DFT results

tetragonal intermetallic NbRhAu in I4mm, No. 107 | r2SCAN+D3(BJ) | theoretical energy gap: 0.00 eV
W4Rh5Zn in P4/mmm, (101) surface, 8.2 Å film | HSEsol | theoretical energy gap: 0.00 eV